DFT results

DFT-PBE gives a 2D form of ordered Ta0.5Nb0.5Se0.5S0.5Te a ΔEf of -0.69 eV per atom.
DFT-PBEsol predicts that the (110) surface of rock-salt YBi (space group Fm-3m) (11.0 Å film) has a γ_surf of 1.07 J m⁻².
DFT (LDA) gives a 2D form of GeSb2Se2Te2 (space group R3m) (layer count 1) (remark: doubtful) an ionization potential of 4.90 eV.
DFT-PBE gives WHfCN (space group P31m) a density of states within about 0.4 eV of the Fermi energy of 0.374 states/eV per atom.
MACE-MPA-0+D3(BJ) (machine-learned potential) predicts that a substitutional Te impurity at the Se site in ordered MoS1.5Se0.5 (space group P-3m1) (1 in every 6 substituted) has an energy of substitution of 0.87 eV.
DFT-PBE predicts that LaNaO2 (space group I41/amd) has a theoretical Eg^dir of 3.068 eV.
DFT-PBE gives the (001) BaSi surface (space group Cmcm) (16.4 Å thin film) an electronic density of states at the Fermi level N(EF) of 0.385 states/eV per atom.
rSCAN gives ScTiN2 (space group P4/mmm) a density of states within about 0.4 eV of the Fermi energy of 0.284 states/eV per atom.
DFT-PBEsol gives a neutral N vacancy (site 2 of 3) in Sc3Y2N5 (space group R-3m) (30-atom supercell, elemental reference states) (remark: doubtful) an energy of formation of 3.37 eV.
MACE-MPA-0 (machine-learned potential) predicts that Al3CuNi2 (space group Cmmm) has a shear modulus (VRH average) of 56.37 GPa and a VRH Young's modulus of 151.1 GPa.
DFT-PBE predicts that sphalerite (ZnS) has a ΔEf of -0.80 eV per atom. Experiment gives it a formation enthalpy of -203 kJ/mol (β).
DFT (r2SCAN) predicts that the (11-20) surface of Ti2AlC MAX phase (space group P63/mmc) (7.7 Å film) has a density of states within about 0.2 eV of the Fermi energy of 0.745 states/eV per atom.